Calculated properties

Crystal	Symmetry	observed	Functional	E_form [eV atom⁻¹]
double perovskite Cs2TlAgBr6	-	-	optB88-vdW	-1.10
Pr3Ga3Ge2O10S3	P-62c	-	DFT-PBE	-2.10
CsBiGeS4	P21/c	-	vdW-DF3-opt2	-0.72
FeSi-type ReSi	-	formation enthalpy = -52.718 kJ/mol, or -0.2732 eV/atom	B3LYP	-0.14